Computed values

[PBEsol+SOC] tetragonal Au3Mg4 (space group No. 139), biaxially strained by +1.2% in the (110) plane: near-Fermi-level density of states (DOS, window half-width ≈ 0.2 eV) = 0.329 states/eV per atom
[HSE06] KGa6 (space group Pm-3m): near-Fermi-level density of states (DOS, window half-width ≈ 0.2 eV) = 0.326 states/eV per atom
[LDA] C20H14N2 (space group P-1) (remark: doubtful): directionally averaged hole effective mass (harmonic mean) = 3.210 m_0
[r²SCAN] Ta2GaC MAX phase (space group No. 194), biaxially strained by +1% in the (0001) plane: lattice strain Δd/d0 of the (0001) planes = -1.033 %
[r²SCAN+D3(BJ)] triclinic C4H12F4O2Se2Sn2 (space group No. 2): a-axis lattice constant = 5.691 Å, lattice constant b = 7.559 Å, lattice parameter c = 7.849 Å, density = 3.058 g/cm3, mean NN distance = 1.408 Å, shortest O–neighbor distance in the first coordination shell = 1.715 Å
[PBEsol] hexagonal Ni5Cu (space group No. 187), biaxially strained by +0.75% in the (0001) plane: net magnetization = 0.5 μB per atom
[SevenNet-l3i5 (machine-learned potential)] trigonal Pd2AuTe6 (space group No. 162), P-31m ordering, 33% unlike pairs: atomic volume = 26 Å³/atom
[MACE-MPA-0 (machine-learned potential)] orthorhombic MnSn4 (space group No. 69): G_VRH = 22.85 GPa, Young's modulus (Voigt–Reuss–Hill average) = 57.48 GPa, isotropic Poisson ratio (VRH) = 0.258, longitudinal sound speed in the polycrystalline material = 3.172 km s⁻¹, vt (polycrystal) = 1.812 km s⁻¹, Debye temperature (elastic) = 204.3 K
[r²SCAN] rhombohedral Cr2InTaO6 (space group No. 146): density = 7.183 g/cm3, mean NN distance = 2.009 Å, a-axis lattice constant = 5.201 Å, lattice parameter c = 14.67 Å, mean first-shell distance at the Cr site = 2.134 Å
[DD-PBE0] trigonal CaSiSeO6 (space group No. 149): computed minimum direct band gap = 6.463 eV
[HISS+SOC] tetragonal Cs2WCl4I2 (space group No. 139) (remark: doubtful): computed band gap = 1.8 eV
[PBEsol] monoclinic CrInTe4 (space group No. 10), at the lattice parameters of CrAuTe4: net magnetization = 0.0 μB per atom